Calculated properties

Calculations on tetragonal HfNbO8VZr in I-4, tetragonal (at 3 GPa) with AM05 yield a largest single-site spin moment (m_max) of 1.417 μ_B.
Calculations on K2NiF4-type F4K2Mn with LDA yield a largest single-site spin moment (m_max) of 4.743 μ_B. Experiment gives it an ordered moment of 4.54 μB (K2NiF4 type, single crystal, for Mn, 4.2 K, neutron scattering).
With PBE+U, we obtain for double perovskite CoO6ReSr2 (remark: not the ground state) a largest single-site spin moment (m_max) of 2.395 μ_B.
Calculations on orthorhombic O2V in Imma, orthorhombic (in the ferromagnetic phase) with GGA-PBEsol yield a largest single-site spin moment (m_max) of 1.022 μ_B.
With GGA-PBEsol, we obtain for KCoO2 in Cmme (-2% biaxial strain in the (110) plane) a largest single-site spin moment (m_max) of 2.507 μ_B, an elastic strain energy of 6.101 meV per atom and a mean in-plane stress (negative in compression) of -3.422 GPa.
With r²SCAN, we obtain for monoclinic Cr2Li2O6Te in C2/m, monoclinic a largest single-site spin moment (m_max) of 3.650 μ_B.
Calculations on orthorhombic CoLu3O6 in Cmc21, orthorhombic with r²SCAN yield a largest single-site spin moment (m_max) of 2.930 μ_B.
Calculations on tetragonal Ag2CdO7V2 in P-421m, tetragonal with PBE+U yield a largest single-site spin moment (m_max) of 0.000 μ_B.
Calculations on orthorhombic K2NiO6Si2 in Fdd2, orthorhombic with PBE+U yield a largest single-site spin moment (m_max) of 1.800 μ_B.
Calculations on olivine MgMnO4Si with PBE+U yield a largest single-site spin moment (m_max) of 4.640 μ_B.
With WC, we obtain for rhombohedral FeNaO2 in R-3m, rhombohedral (AFM stacking of FM (10-11) layers) a largest single-site spin moment (m_max) of 1.036 μ_B. In the lab, FeNaO2 (β, Pna21) shows an ordered moment of 4.2 μB (for Fe, 290 K).
Calculations on K6Co2O5 in P42/mnm with PBE+U yield a largest single-site spin moment (m_max) of 2.520 μ_B.
Calculations on rhombohedral K2LiO6Os2 in R-3, rhombohedral (ε_[0001] = -2.4%, uniaxial) with GGA-PBE yield a largest single-site spin moment (m_max) of 0.372 μ_B, an elastic strain energy of 3.230 meV per atom and a uniaxial stress (tension positive) of -2.740 GPa.
Calculations on NaPdFeF6 in P42nm with PBE+U yield a largest single-site spin moment (m_max) of 4.380 μ_B.
With PBEsol+U, we obtain for tetragonal CoTe2Zn in P-4m2, tetragonal (-1.5% isotropic strain within the (001) plane) a largest single-site spin moment (m_max) of 2.267 μ_B.
Calculations on tetragonal CoNa5O2S in P4/mmm, tetragonal with PBE0 yield a largest single-site spin moment (m_max) of 1.942 μ_B.
With PW91, we obtain for K4CrPtF12 in R-3m a largest single-site spin moment (m_max) of 1.884 μ_B.
Calculations on Co2OS in P-4m2 (spins ferromagnetic) with HSE yield a largest single-site spin moment (m_max) of 1.000 μ_B.
Calculations on trigonal S4SnV in P3m1, trigonal (+1% isotropic strain within the (0001) plane) with PBE+D3(BJ) yield a largest single-site spin moment (m_max) of 1.126 μ_B, an elastic strain energy of 1.713 meV per atom and a mean in-plane stress (negative in compression) of 1.496 GPa.
With PBE+U, we obtain for monoclinic BiFeO8Ta2 in Cm, monoclinic (ε_[010] = +2%, uniaxial) a largest single-site spin moment (m_max) of 4.224 μ_B.
Calculations on monoclinic Ag10CoO12Pb3 in C2, monoclinic with PBE+U yield a largest single-site spin moment (m_max) of 3.020 μ_B.
Calculations on monoclinic FeO6RuSb2 in C2/m, monoclinic with HSE03 yield a largest single-site spin moment (m_max) of 4.002 μ_B.
Calculations on CuFeOTe in P3m1 with HSE03 (remark: not the ground state) yield a largest single-site spin moment (m_max) of 3.439 μ_B.
With r²SCAN, we obtain for monoclinic O6ReSbV in P21, monoclinic a largest single-site spin moment (m_max) of 1.770 μ_B.
With LDA, we obtain for Mo4AlS8 in F-43m (+1.5% biaxial strain in the (001) plane) a largest single-site spin moment (m_max) of 0.000 μ_B.
With r²SCAN, we obtain for orthorhombic NbO4Ti in Pca21, orthorhombic a largest single-site spin moment (m_max) of 0.497 μ_B.
Calculations on orthorhombic K8O6V in Cmc21, orthorhombic with PBE+U yield a largest single-site spin moment (m_max) of 0.970 μ_B.
Calculations on hexagonal Ba3Bi2C2Eu3 in P63/mmc, hexagonal with PBE+U yield a largest single-site spin moment (m_max) of 6.660 μ_B.
With GGA-PBEsol, we obtain for orthorhombic BaF4Ni in Cmc21, orthorhombic (+1.5% axial strain along [100] at fixed cross-section) a largest single-site spin moment (m_max) of 1.683 μ_B, an elastic strain energy of 0.981 meV per atom and a uniaxial stress (tension positive) of 2.144 GPa. Experimentally, unstrained BaF4Ni (Cmc21) has an ordered moment of 2 μB (for Ni, approximate; moments along b axis).
Calculations on O3-type CrNaO2 (at 5 GPa) with GGA-PBEsol yield a largest single-site spin moment (m_max) of 2.436 μ_B.
With PBE0, we obtain for orthorhombic Cu2FeS4Sn in Fmm2, orthorhombic (ε_[100] = +1.5%, uniaxial) a largest single-site spin moment (m_max) of 3.418 μ_B.
With r²SCAN, we obtain for monoclinic InLi2O8V3 in C2/m, monoclinic a largest single-site spin moment (m_max) of 1.670 μ_B.